Calculated properties

With HSE06-D3(BJ)//r2SCAN+rVV10, we obtain for the reaction AlCH3(g) → AlCH3* (adsorption of a growth species) on H-terminated InN(0001)-(2×2) with N adatoms (1.30 nm² cell) (remark: not checked against measurements; a bond of the slab itself opens) an adsorption energy (negative values indicate binding) of -3.62 eV.